## Mo$_3$S$_4$Se$_2$ (Cm), nanosheet, 2-layer slab
HSE06@PBE results
theoretical band gap: 1.74 eV

## Ge$_2$Sb$_2$Te$_5$ (GST-225) (Cm), (010) facet, 12.2-Å-thick slab
hybrid DFT (HSE06) results
ionization energy: 4.84 eV

## As$_4$S$_3$Se$_3$ (Cm), nanosheet, 2-layer slab
DFT (LDA) results
remark: doubtful
electron affinity: 4.52 eV

## WMo4 (Fmmm), (010) surface, 8.8 Å film
DFT (LDA) results
mean distance to the nearest neighbour: 2.634 Å
distance between the film's outermost nuclei: 6.480 Å
shortest distance between two atoms: 2.625 Å